First-principles data

crystal & symmetry & case & functional & remark & result \\
\hline
the aqueous equilibrium [Te(HPO4)(OH)5]⁻ ⇌ [Te(PO4)(OH)5]²⁻ + H⁺ & - & ligand, in any protonation state: phosphate & LC-ωPBE-D3(BJ)/SMD//B3LYP-D4 with no outer waters and a literature proton hydration energy & the same calculation in ωB97M-V/SMD missed its lab check; the method's mean absolute error on like measurements is 4.1 log units & negative base-10 logarithm of the acid dissociation constant at 25 °C 8.9 \\
gas-phase ligand exchange via proton transfer ReCl$_{5}$ + (CH$_{3}$)$_{3}$CNH$_{2}$ → Re((CH$_{3}$)$_{3}$CNH)Cl$_{4}$ + HCl & - & - & PBE0-D3(BJ)//ωB97X-D3(BJ) & the same calculation in ωB97M-V missed its lab check on transition metals' reaction enthalpies; strong spin-orbit coupling is left out & reaction enthalpy ΔH$_{r}$ (298 K) -59.7 kJ/mol \\
a-GaZnO (Ga:Zn = 5:1) & - & O atom (bonded to 3 Ga; 2.64 Å from the defect) at interstitial H (charge +1; as a hydroxyl; nearest metals Ga at 2.4 Å, Ga at 2.5 Å, Ga at 2.5 Å, Zn at 3.0 Å and Ga at 3.1 Å) & DFT (r2SCAN) & such values missed their lab check; a learned potential made the glass & ¹⁷O quadrupole coupling C_Q (eQV_zz/h) 5.65 MHz; electric field gradient asymmetry parameter 0.56 \\
bare Ta(110) & - & Cl atom (in BCl2; bonded to B, and to 3 Ta of the surface) of the adsorbed product of the step BCl3 → BCl2* + Cl*, coverage 0.81 per nm² & RPBE ΔSCF on r²SCAN+rVV10 geometries & not checked against measurements; the product may have lower forms & Cl 2p3/2 binding energy shift relative to Cl bonded to B in gas-phase BCl$_{3}$ (work function of the adsorbate-free surface added) -1.93 eV \\
homogeneous gas reaction in which AlH(CH$_{3}$)$_{2}$ and BBr$_{3}$ swap ligands to yield AlH(CH$_{3}$)Br and BBr$_{2}$CH$_{3}$ & - & - & transition-state theory with Eckart tunneling on ωB97M-V//ωB97X-D3(BJ) & not checked against measurements; overstated, as the saddle lies below the reactants & log10 of the fraction of collisions leading to reaction at 100 °C (high-pressure limit) -6.7; log10 of the fraction of collisions leading to reaction at 200 °C (high-pressure limit) -6.5; log10 of the fraction of collisions leading to reaction at 300 °C (high-pressure limit) -6.3; log10 of the fraction of collisions leading to reaction at 400 °C (high-pressure limit) -6.1 \\
product complex of the gas-phase abstraction Ru(CH2CHCHCH2)(PhEt) + O → Ru(cyclo[C(CHCH3)CHCHCHCHCH])(CH2CHCHCH2) + OH & - & triplet; PhEt: ethylbenzene & PW6B95-D3(BJ)//ωB97X-D3(BJ) & not checked against measurements & relative enthalpy at 298 K (vs. separated reactants) -250.0 kJ/mol \\
tantalum nitride (TaN) & Fm$\bar{3}$m & free-standing 0.42 nm diameter [110] nanowire, 4-atom Ta$_{2}$N$_{2}$ repeat unit & DFT (r2SCAN) & this method missed its lab check on elements' work functions; magnetic here, unlike the bulk, perhaps spuriously & workfunction ϕ 4.09 eV \\
diamond (carbon) & - & (H$_{\mathrm{i}}$–Mg$_{\mathrm{C}}$) defect complex, charge +1, spin 1, about C3v symmetry, nucleus: C with 4 C at 1.52 to 1.55 Å, 2.28 Å from the atom with the most spin, mean of 6 alike & hybrid DFT (HSE06) & - & smallest-magnitude principal value of the ¹³C hyperfine tensor 10.6 MHz; A(¹³C) principal value (second largest in magnitude) 10.7 MHz; largest-magnitude principal value of the ¹³C hyperfine tensor 18.9 MHz; core-polarization correction to the ¹³C Fermi-contact hyperfine coupling -2.63 MHz \\